DFT results

1. Co3Ir in contact with HfO2: DFT-r2SCAN (remark: a learned potential made the glass) work function of the separated electrode 4.45 eV, W_sep (unrelaxed) 2.04 J/m^2
2. rhombohedral AgScO2(01-12)/orthorhombic ScAlN2(010) [wurtzite (10-10)] stack: r2SCAN+rVV10 interfacial work of separation 1.45 J/m^2, shortest film–substrate distance 2.18 Å, interfacial dipole energy 0.638 eV
3. monolayer antimonene on Ti2CCl2: r2SCAN+rVV10 Wad (unrelaxed) 0.212 J/m^2, vertical distance between the monolayer and the surface 3.64 Å, WF of the contact 4.37 eV, ΔE_vac on adding the sheet 0.0776 eV
4. PdV in contact with Al2O3: DFT-r2SCAN (remark: a learned potential made the glass) work function of the separated electrode 4.29 eV, W_sep (unrelaxed) 1.40 J/m^2